First-principles data

Task: estimate the r2SCAN+rVV10 result for a full inhibitor layer of butanoic acid (bound by nPrCOOH + NH2* → C4H7O2* + NH3) on amorphous Si3N4 with 4.3 NH2 and 4.3 NH per nm² (1.16 nm² cell, 4.3 molecules per nm²) (remark: this method missed its lab check on layers' densities and losses; one patch of a glass that a learned potential made; the slab has a lower form).
Answer: mean reaction energy per molecule -0.67 eV and reaction energy of putting back the most weakly held molecule -0.59 eV

Q: What does r2SCAN with HSE06 band edges give for the point defect C_i in HfO2 [P42/nmc] (remark: a lower state may be missing; such peaks were too low in GaN)?
A: The emission peak if radiative (hole capture at charge 0) is 2.33 eV.

Task: estimate the ωB97M-V//ωB97X-D3(BJ) result for gaseous ReBr4 (name: rhenium tetrabromide).
Answer: Re 5d share of the orbital emptied by vertical ionization 55 %, Br 4p share of the orbital emptied by vertical ionization 41 % and root-mean-square radius of the orbital emptied by vertical ionization 1.9 Å

Q: What does PBEsol ΔSCF on r2SCAN+rVV10 geometries give for a surface Pt atom (bonded to 9 Pt, and to Mo of the adsorbate; 0.1 Å below the adsorbate-free surface's top heavy atom) beside the adsorbed product of the step Mo(CO)6 → Mo(CO)5* + CO* on bare Pt(111) (coverage 0.94 per nm²) (remark: its lab check passed, but had no case like this; the program warned about the relaxation's electronic state; the product may have lower forms)?
A: The core-level Pt 4f7/2 binding energy (from the Fermi level, calibrated to one measured line) is 71.21 eV and the core-level Pt 4f7/2 binding-energy shift (relative to the substrate's own line) is 0.14 eV.

Task: estimate the ωB97M-V/SMD//B3LYP-D4 with no outer waters result for [Ru(NO3)(H2O)5]²⁺(aq) (octahedral, doublet, ligand bound by 1 O; ligand, in any protonation state: nitrate).
Answer: intrinsic atomic orbital charge on Ru 1.43 e, intrinsic atomic orbital charge on the NO3 ligand -0.61 e, mean intrinsic atomic orbital charge per water ligand 0.24 e, intrinsic atomic orbital charge on the most positive H 0.458 e and spin population on Ru 0.91

Task: estimate the r2SCAN meta-GGA result for a self-supporting film (orientation (100), thickness 1.02 nm) of Al3Sc [Pm-3m] (5 atomic layers, both faces Al-terminated, with 6 Cl atoms/nm² adsorbed in an ordered layer on the top face, 300 K, current along [010], by projection on atomic spheres).
Answer: share of the ballistic conductance (on the adsorbed Cl) 4.4 %, share of the ballistic conductance (layer 1 from the top, Al) 13.6 %, share of the ballistic conductance (layer 2 from the top, Al/Sc) 29.4 %, share of the ballistic conductance (layer 3 from the top, Al) 9.6 %, share of the ballistic conductance (layer 4 from the top, Al/Sc) 30.1 % and share of the ballistic conductance (layer 5 from the top, Al) 12.9 %

Q: What does PBEsol on rescaled r2SCAN geometries give for IrAl [Pm-3m] (remark: not checked against measurements)?
A: The bulk ballistic conductance per area at 300 K (along [110]) is 0.321 ×10¹⁵ S/m².

Task: estimate the r2SCAN+rVV10 result for gallium-doped tetragonal ZrO2 (space group P42/nmc) with Ga on 6.25% of its cation sites and compensating vacancies on 1.56% of its O sites (stress-free, one quasi-random Zr30Ga2O63 cell).
Answer: mean Bader charge of Ga 1.99 e, mean Bader charge of Zr 2.69 e and mean Bader charge of O -1.34 e

Q: What does HSE06 hybrid DFT give for the (V_Si–Se_Si) defect complex in diamond cubic Si (charge +1, spin 1/2, about Cs symmetry)?
A: The net spin on all the Se atoms is 0.01 electrons and the net spin on all the Si atoms is 0.99 electrons.

Q: What does r2SCAN+rVV10 give for Mo/Ag(2 ML)/Mo(110) with the overlayer pseudomorphic, single adatom (remark: the added element's arrangement is assumed)?
A: The energy change on exchange with a surface atom is -0.502 eV.

Q: What does r2SCAN+rVV10 give for GeH4 adsorbed on silanol-terminated α-cristobalite SiO2(101), 4.9 single (non-geminal) silanols per nm² (coverage 0.61 per nm², intact)?
A: The deformation energy of the surface is 0.01 eV, the deformation energy of the adsorbate is 0.00 eV, the interaction energy of the deformed adsorbate and surface is -0.23 eV, the nonlocal dispersion term of the adsorption energy is -0.13 eV, the zero-point energy change on adsorption is 0.03 eV and the highest harmonic wavenumber of the adsorbate is 2190 cm-1.

Q: What does r2SCAN ΔSCF on r2SCAN+rVV10 geometries give for an In atom (bonded to 6 O) of gaseous tris(acetylacetonato)indium (In(acac)3) (isolated molecule) (remark: its lab check passed, but lacked some of these elements)?
A: The core-level In 3d5/2 binding-energy shift (relative to In bonded to 3 C in gaseous InMe3) is -0.72 eV, the initial-state part of the In 3d5/2 shift (relative to In bonded to 3 C in gaseous InMe3) is -0.66 eV and the final-state (screening) part of the In 3d5/2 shift (relative to In bonded to 3 C in gaseous InMe3) is -0.06 eV.

Task: estimate the ωB97M-V//ωB97X-D3(BJ) result for the gas-phase dissociative ionization e⁻ + ReOF4 → ReF4 + O⁺ + 2 e⁻ (remark: not checked against measurements).
Answer: thermochemical threshold energy at 0 K 19.84 eV

Task: estimate the rev-vdW-DF2 result for Al(CH3)3 adsorbed on Al/Ni-terminated NiAl(110) precovered with 7.5 Cl per nm² (0.94 nm² cell).
Answer: longest Al-C bond length within the adsorbate 1.99 Å

Q: What does RPBE on r2SCAN geometries give for the γ-line for a rigid shift of 1/3[-12-10] on the (10-10) plane of Os [P63/mmc] (under 3% compressive strain along the plane's normal, counting the work against that constant stress) (remark: not checked against measurements)?
A: The unstable stacking fault energy (relaxed only along the normal) is 1992 mJ/m².

Q: What does HISS give for the (V_Si–V_Si) defect complex in zinc-blende SiGe (an ordered alloy, net spin 1 μB at charge +1 and 0 μB at charge 0) (remark: the same atoms are lower as another defect; it has rearranged away from the named sites; the spin is unsure; may be a broken-symmetry spin state; such barriers missed their lab check, and real ones can be far lower)?
A: The Marcus capture barrier (electron capture at charge +1) is 1.61 eV, the classical capture barrier from the configuration-coordinate curves (hole capture at charge 0) is 0.03 eV and the Marcus capture barrier (hole capture at charge 0) is 0.00 eV.